[DFT-r2SCAN] Cu2Zn2O3 (space group P63/mmc, #194): volume = 10.0 Å³/atom